First-principles data

* pristine monoclinic HfO2(001), surface Hf atom (bonded to 4 O, and to 2 O of the adsorbate; 0.8 Å below the adsorbate-free surface's top heavy atom) beside intact adsorbed Mo(CO)6, surface coverage 0.95 nm⁻²: HSE06 ΔSCF on r2SCAN+rVV10 geometries (remark: its lab check passed, but had no case like this; the surface is metastable, as it has a lower form; a bond of the surface opens; less sure, as electrons probably drifted into a level that the hole pulls down; less sure for a transition metal in a compound) Hf 4f7/2 CLS relative to the substrate component 0.20 eV